Calculated properties

HfZrO4 (Pc), Ga on Hf's site next to Ta on Hf's site, an ordered alloy / PBE0 (remark: some electrons of Ga_Hf–Ta_Hf(-4) may be the host's own; the host may rearrange around Ga_Hf–Ta_Hf(-4); some electrons of Ta_Hf(-3) may be the host's own) / pairing energy ((Ga_Hf–Ta_Hf) (q = -4) from Ga_Hf (q = -1) + Ta_Hf (q = -3), positive = bound): -0.24 eV
monoclinic ZrO₂, defect pair of zirconium-site strontium and zirconium-site tantalum / HSE06 hybrid DFT (remark: the host may rearrange around Sr_Zr–Ta_Zr(+1); the host may rearrange around Sr_Zr(+2)) / pairing energy (Fermi level at the host's own trapped hole's level, positive = bound): -0.27 eV
monoclinic HfO₂ (No. 14), defect pair of hafnium-site magnesium and hafnium-site titanium / HSE06 hybrid DFT / pairing energy (EF at midgap, positive = bound): 0.26 eV / pairing energy (neutral pair from neutral constituents, positive = bound): 0.38 eV
hexagonal GaN, defect pair of gallium-site scandium and a gallium self-interstitial / HSE06 hybrid DFT (remark: the host may rearrange around Sc_Ga–Ga_i(-1)) / pairing energy ((Sc_Ga–Gaᵢ) (q = -1) from Sc_Ga (q = 0) + Gaᵢ (q = +1) + 2 e⁻, positive = bound): 0.80 eV
wurtzite AlN, defect pair of nitrogen-site carbon and aluminum-site magnesium / PBE0 (remark: C_N–Mg_Al(+5) can rearrange into a lower defect; C_N–Mg_Al(+5) may not be converged; C_N(+5) may not be converged) / pairing energy ((C_N–Mg_Al) (q = +5) from C_N (q = +5) + Mg_Al (q = 0), positive = bound): 2.90 eV
quartz (SiO₂) (No. 154), defect pair of silicon-site aluminum and silicon-site magnesium / HSE06 hybrid DFT / pairing energy ((Al_Si–Mg_Si) (q = -2) from Al_Si (q = -1) + Mg_Si (q = -1), positive = bound): -0.29 eV
InGaZnO₄ (No. 10), defect pair of zinc on the gallium site and a vacancy on the indium sublattice, long-range-ordered alloy / HSE06 hybrid DFT (remark: the host may rearrange around Zn_Ga–v_In(-1); Zn_Ga–v_In can rearrange into a lower defect; the host may rearrange around v_In(0)) / pairing energy ((Zn_Ga–V_In) (q = -1) from Zn_Ga (q = -1) + V_In (q = 0), positive = bound): 0.31 eV
4H-SiC (P63mc), B on C's site next to Sc on Si's site / r2SCAN meta-GGA (remark: B_C–Sc_Si can rearrange into a lower defect) / pairing energy ((B_C–Sc_Si) (q = 0) from B_C (q = 0) + Sc_Si (q = 0), positive = bound): 1.23 eV / pairing energy ((B_C–Sc_Si) (q = -1) from B_C (q = 0) + Sc_Si (q = -1), positive = bound): 0.55 eV / pairing energy ((B_C–Sc_Si) (q = -2) from B_C (q = -1) + Sc_Si (q = -1), positive = bound): -1.14 eV
beta-Ga₂O₃ (No. 12), defect pair of gallium-site zinc and a vacancy on the oxygen sublattice / r2SCAN meta-GGA / pairing energy ((Zn_Ga–V_O) (q = +1) from Zn_Ga (q = -1) + V_O (q = +2), positive = bound): 1.37 eV / pairing energy ((Zn_Ga–V_O) (q = -1) from Zn_Ga (q = -1) + V_O (q = 0), positive = bound): 0.52 eV